compound & symmetry & theory & V/N [Å3/atom] \\
\hline
Cu$_4$PtTa & F$\bar{4}$3m, #216 & DFT (PBEsol) & 13 \\
AuInSb$_2$ & P4mm, #99 & HISS+SOC & 24 \\
ordered Si$_{0.25}$Ge$_{0.75}$O$_2$ & P2/m, #10 & r2SCAN meta-GGA & 9 \\
Ag$_5$Cd & P4/mmm, #123 & mBEEF & 18 \\